DFT results

Within HSEsol, GeSiN<sub>2</sub>O [P2<sub>1</sub>] is found to have a calculated band-gap energy of 5.16 eV.

When GeSb2Te4 (R-3m) is measured, the formation enthalpy is -79.14 kJ/mol (layered tetradymite-like, 298 K, silver-saturated, extrapolated from 455-505 K, EMF of galvanic cells). hexagonal GeSb2Te4 [R-3m] was studied in WC (remark: doubtful: it includes the strain energy of another functional's geometry), where its enthalpy of formation equals -0.01 eV atom⁻¹.